DFT results

| Crystal | Space group | Case | Method | Remark | Result |
|---|---|---|---|---|---|
| ordered Hf$_{0.5}$Zr$_{0.5}$O$_2$ | Pc | hafnium-site iron (FeHf), N↑ − N↓ equivalent to 6 μB at q = 0 and 5 μB at q = -1 | DFT-HSE06 | the same atoms are lower as another defect; the spin is unsure | mass-weighted displacement ΔQ between the charge states (0/-1) 2.97 amu^½ Å; largest displacement of an atom between the charge states (0/-1) 0.21 Å |
| 4H-SiC | - | vacancy–aluminum defect pair (VSi–AlSi), at the h site of Si and the k site of Si, spin moment 2 μB in charge state -1 and 3 μB in charge state -2 | DFT-HSE06 | the same atoms are lower as another defect; the spin is unsure; may be a broken-symmetry spin state; the pair isn't bound at some charges | mass-weighted displacement ΔQ between the charge states (-1/-2) 0.64 amu^½ Å; largest displacement of an atom between the charge states (-1/-2) 0.06 Å |
| monoclinic Ga$_2$O$_3$ | - | hydrogen–iron defect pair (H$_{i}$–Fe$_{Ga}$), Ga site surrounded by 6 O atoms averaging 2.00 Å away, m$_{tot}$(q = +2) = 4 μB, m$_{tot}$(q = +1) = 5 μB | HISS | the pair isn't bound at some charges | mass-weighted displacement ΔQ between the charge states (+2/+1) 2.01 amu^½ Å; largest displacement of an atom between the charge states (+2/+1) 0.16 Å |
| C | Fd$\bar{3}$m | substitutional selenium impurity (SeC), spin-polarized, total moment 0 μB at charge state 0 and 1 μB at charge state -1, not the lowest-energy structure but a metastable one at charge state 0 | DFT-r2SCAN | one charge would lose its carrier to a band | mass-weighted displacement ΔQ between the charge states (0/-1) 2.44 amu^½ Å; largest displacement of an atom between the charge states (0/-1) 0.23 Å |
| cubic Y$_2$O$_3$ | Ia$\bar{3}$ | yttrium-site tin (SnY), Y site surrounded by 6 O atoms averaging 2.28 Å away, m$_{tot}$(q = -2) = 1 μB, m$_{tot}$(q = -3) = 0 μB | DD-r²SCAN | one charge is never the lowest (negative U) | mass-weighted displacement ΔQ between the charge states (-2/-3) 2.15 amu^½ Å; largest displacement of an atom between the charge states (-2/-3) 0.19 Å |
| AlN | - | aluminum-site iridium (IrAl), N↑ − N↓ equivalent to 2 μB at q = 0 and 3 μB at q = -1 | DFT-HSE06 | - | mass-weighted displacement ΔQ between the charge states (0/-1) 4.81 amu^½ Å; largest displacement of an atom between the charge states (0/-1) 0.34 Å |
| GaN | - | calcium–boron defect pair (CaGa–BGa), N↑ − N↓ equivalent to 1 μB at q = 0 and 0 μB at q = -1 | DFT-HSE06 | - | mass-weighted displacement ΔQ between the charge states (0/-1) 2.23 amu^½ Å; largest displacement of an atom between the charge states (0/-1) 0.24 Å |
| Si | - | fluorine–platinum defect pair (F$_{i}$–Pt$_{Si}$), spin-polarized, total moment 1 μB at charge state 0 and 0 μB at charge state -1, not the lowest-energy structure but a metastable one at charge state 0 | DFT-HSE06 | - | mass-weighted displacement ΔQ between the charge states (0/-1) 2.08 amu^½ Å; largest displacement of an atom between the charge states (0/-1) 0.13 Å |
| cubic CaF$_2$ | - | calcium-site lanthanum (LaCa), spin-polarized, total moment 1 μB at charge state 0 and 0 μB at charge state -1, not the lowest-energy structure but a metastable one at charge state 0 | HISS | - | mass-weighted displacement ΔQ between the charge states (0/-1) 2.47 amu^½ Å; largest displacement of an atom between the charge states (0/-1) 0.32 Å |
| quartz (SiO$_2$) | P3$_2$21 | fluorine–hafnium defect pair (F$_{i}$–Hf$_{Si}$), spin-polarized, total moment 0 μB at charge state +1 and 1 μB at charge state 0, not the lowest-energy structure but a metastable one at charge state 0 | DFT-r2SCAN | it has rearranged away from the named sites; the same atoms are lower as another defect; one charge would lose its carrier to a band | mass-weighted displacement ΔQ between the charge states (+1/0) 19.42 amu^½ Å; largest displacement of an atom between the charge states (+1/0) 1.36 Å |
| interstitial O near the interface of amorphous Hf0.5Zr0.5O2 on amorphous SiO2 | - | 5.8 Å into the amorphous Hf0.5Zr0.5O2 from interface 2, bonded to 2 O at charge +2, bonded to 1 Hf + 2 Zr at charge -2 | DFT-HSE06 | one site in one model; its depth differs with its charge; this method missed its lab check; includes rebonding | mass-weighted displacement ΔQ between the charge states (+2/0) 21.7 amu^½ Å |
| monoclinic HfO$_2$ | P2$_1$/c | nickel at an interstitial site (Ni$_{i}$), N↑ − N↓ equivalent to 1 μB at q = +1 and 0 μB at q = 0 | DFT-r2SCAN | - | mass-weighted displacement ΔQ between the charge states (+1/0) 10.17 amu^½ Å; largest displacement of an atom between the charge states (+1/0) 1.19 Å |